With PBEsol+D3(BJ), we obtain for MgCdO2 (Pmmn) (on the lattice of MgZnO2) a theoretical E$_{g}$ of 1.60 eV. With HSEsol, we obtain for MgHg$_{3}$S$_{3}$Te (Pmn2$_{1}$) (lattice parameters set to CdHg$_{3}$S$_{3}$Te values) a theoretical E$_{g}$ of 1.09 eV. With HSEsol, we obtain for Mg$_{2}$NiCu (P4/mmm) a theoretical E$_{g}$ of 0.00 eV. With GLLB-SC, we obtain for BeCdSSe (Pmm2) a theoretical E$_{g}$ of 2.76 eV. Calculations on YRhAuCu (Pmmm) (lattice parameters set to YRhAuAg values) with optB88-vdW yield a theoretical E$_{g}$ of 0.00 eV. Calculations on In$_{2}$P$_{2}$S$_{2}$Te$_{5}$Se (P1) (-0.5% strain applied along the [010] axis) with DFT-PBEsol yield a theoretical E$_{g}$ of 0.53 eV. With SCAN, we obtain for MoO3 (P6322) a theoretical E$_{g}$ of 0.83 eV. Experimentally, MoO3 (Pnma) has a band gap of 2.9 eV (crystalline). With DFT-r2SCAN, we obtain for Ru$_{2}$RhNiAl$_{4}$ (Pmm2) (-2% strain applied along the [100] axis) a theoretical E$_{g}$ of 0.00 eV. Calculations on HfW3 (P4/mmm) with DFT-r2SCAN yield a theoretical E$_{g}$ of 0.00 eV. With AM05, we obtain for Ba$_{6}$Se$_{3}$Te$_{2}$S (C2/m) a theoretical E$_{g}$ of 1.79 eV. Calculations on BeCdZn4S2TeSe3 (P1) with revPBE0 yield a theoretical E$_{g}$ of 3.13 eV. With DFT-HSE06, we obtain for Zr$_{2}$FeRh (Cmmm) a theoretical E$_{g}$ of 0.00 eV.